A full inhibitor layer of p-toluidine (bound by toluidine → C7H8N* + ½ H2) on Cu (111), bare (1.48 nm² cell, 4.0 molecules per nm²) was studied in RPBE//r2SCAN+rVV10 (remark: r2SCAN+rVV10 missed its lab check on layers' densities and losses), where its mean ΔE_rxn per molecule equals 1.42 eV and its energy change on re-adsorption of the most loosely bound inhibitor molecule equals 1.84 eV. A full inhibitor layer of tris(dimethylamino)(methyl)silane (bound by SiMe(NMe2)3 → SiC5H15N2* + C2H6N*) on bare Mo(110) (1.54 nm² cell, 1.3 molecules per nm²) was studied in RPBE//r2SCAN+rVV10 (remark: r2SCAN+rVV10 missed its lab check on layers' densities and losses), where its mean ΔE_rxn per molecule equals -0.19 eV and its energy change on re-adsorption of the most loosely bound inhibitor molecule equals 0.50 eV.